DFT results

Within r²SCAN+rVV10, Cs1 K1 S3 Zr1 (C2/c, No. 15) is found to have an electron mass (at 6° from [10−1]) of 1.2 m_e, an electron mass (at 2° from [101]) of 3.0 m_e and an electron mass (along b) of 4.7 m_e.

Cl4 I1 Tl1 (Fddd, No. 70) was studied in r²SCAN+rVV10 shifted to the HSE06 gap, where its refractive index at 589 nm (along a) equals 2.46, its refractive index at 589 nm (along b) equals 1.80 and its refractive index at 589 nm (along c) equals 2.53.